compound & case & theory & remark & initial-state Re 4f binding-energy shift with respect to the Re_W defect with charge +1 [eV] \\
\hline
2H-tungsten(IV) selenide & (Re$_{W}$ + V$_{Se}$) complex, 2H polytype, at the measured lattice, charge +1, atom: Re with 5 Se at 2.47 to 2.51 Å and 2 W at 3.07 Å, part of the defect & r²SCAN ΔSCF & such values missed their lab check, which had only other elements; the frozen core may make Re's shifts too large & -0.07 \\